compound & case & functional & remark & result \\
\hline
a free-standing (010) film of 6 cation layers cut from polar orthorhombic (Pca21) Hf0.5Zr0.5O2 & polar axis c, Hf and Zr in alternate planes, 2×1 cell, bare, doped with 1 Ti for Hf per 53 Å² cell, dopants in the second cation layer & PBEsol on r²SCAN+rVV10 geometries & not checked against measurements & E_sol (from rutile TiO2, releasing m-HfO2) -0.306 eV per Ti; dopant-induced shift in the vacuum-level step ΔE_vac (dopant side minus far side) -0.16 eV \\
vacuum-separated ZrO2 (101) slab containing 6 cation planes and constructed from the tetragonal structure (space group P42/nmc) & indexed on a 3.6 × 3.6 × 5.2 Å cell, with 2 H2O taken up on each face, doped with 1 Ti for Zr per 45 Å² cell, dopants in the middle layers & LDA on r²SCAN+rVV10 geometries & not checked against measurements & E_sol (from rutile TiO2, releasing m-ZrO2) 0.315 eV per Ti \\